Calculated properties

| crystal | symmetry | case | theory | remark | γ_surf [J m-2] |
|---|---|---|---|---|---|
| Ca2Al2O5 | Ima2 | (010) surface | r²SCAN | - | 1.62 |
| Fe13Ga3 | Amm2 | (001) surface | r²SCAN | - | 2.07 |
| Sc5O7 | C2/m | (101) surface | r²SCAN | - | 1.28 |
| Zr3V3C(110) slab | No. 227 | - | r²SCAN | - | 2.00 |
| Li2S(10-11) slab | No. 194 | - | r²SCAN | perhaps lowered by a distortion | 0.26 |
| Ta6AlSb(312) slab | No. 200 | - | r²SCAN | - | 2.21 |
| CuAlTe2(101) slab | No. 122 | - | r²SCAN | - | 0.43 |
| ZrNbGa(10-10) slab | No. 194 | - | r²SCAN | - | 2.13 |
| CaAuSb(11-24) slab | No. 194 | - | r2SCAN+rVV10 | - | 0.77 |
| AgCu2SbTe4(114) slab | No. 121 | - | r2SCAN+rVV10 | - | 0.45 |
| Ti5S4(110) slab | No. 87 | - | r²SCAN | - | 0.69 |
| Mg3Ru2(100) slab | No. 213 | - | r²SCAN | - | 1.51 |